Simulation summary

## Ta2O5 (Pmmn), -1.5% uniaxial strain along [010]
DFT (PBE) results
mh* (harmonic average over directions): 2.316 m_0
ΔE vs. the undeformed cell: 2.423 meV per atom
uniaxial tensile stress (negative in compression): -3.570 GPa

## trigonal VZrHfTe6 (#156), +1.5% uniaxial strain along [1-100]
DFT (PBE) results
density of states within about 0.2 eV of the Fermi energy: 0.480 states/eV per atom
spin polarization around the Fermi energy: 42.65 %
maximum spin magnetic moment on a single atom: 1.929 μB

## tetragonal Ga4Ag3Ba (#123), on the lattice of BaCu3Ga4
DFT (PBE) results
mean nearest-neighbour distance: 2.673 angstrom
mean radius of the first coordination shell around the silver site: 2.588 angstrom

## LiCuIn2Te4 (I-4), +3% biaxial strain in the (001) plane
PET-MAD-S 1.6 (machine-learned potential) results
volume: 32.2 Å^3/atom

## orthorhombic PtRu2Pd3Si3 (#38), -1% biaxial strain in the (001) plane
DFT-LDA results
density of states within about 0.2 eV of the Fermi energy: 0.555 states/eV per atom

## rhombohedral MoW3 (#166), +2.4% biaxial strain in the (11-20) plane
PET-MAD-S 1.6 (machine-learned potential) results
volume: 16.3 Å^3/atom

## RuIrO4 (P-421m), +1.5% biaxial strain in the (110) plane
DFT (PBEsol) results
density of states within about 0.4 eV of the Fermi energy: 0.500 states/eV per atom
ΔE vs. the undeformed cell: 9.900 meV per atom
⟨σ∥⟩ (tension positive): 10.16 GPa

## monoclinic HfSnSiO6 (#3), at 3 GPa
HSE06@PBE results
theoretical smallest valence-to-conduction band gap at the same k-point: 5.339 eV